DFT results

PBEsol gives SbRuO3 (R3c) an enthalpy of formation of -0.94 eV per atom.
PBE predicts that TiPt2IrSi4 (Pm) has a theoretical bandgap energy of 0.00 eV.
PBE predicts that AgAlSSe (R3m) (+3% biaxial strain in the (0001) plane, other dimensions held) (remark: without LO-TO splitting) has an ω_max(Γ) of 486 1/cm.
PET-OMAD-S (machine-learned potential) gives SnSi5C6 (Cm) (biaxially strained by +2.4% in the (001) plane) a volume of 11.5 Å³/atom.
HSE06 gives LiGaSe2 (lithium gallium selenide) (Ima2) a theoretical bandgap energy of 1.26 eV. Experimentally, LiGaSe2 (Pna21) has a band gap of 3.65 eV (single crystal, 298 K).
PBEsol+D3(BJ) predicts that ordered AlAs0.5Sb0.5 (R3m) (biaxially strained by +2% in the (11-20) plane) has a strain energy per atom of 8.369 meV/atom and an average in-plane normal stress (+ tensile, − compressive) of 2.557 GPa.
LDA gives VTi2C3 (Immm) a theoretical bandgap energy of 0.00 eV.
rigid-ion Morse (force field) predicts that tetragonal BaTiO3 (P4mm) (+1.5% biaxial strain in the (100) plane) (remark: doubtful) has a strain energy per atom of 3.570 meV/atom and an average in-plane normal stress (+ tensile, − compressive) of 2.911 GPa.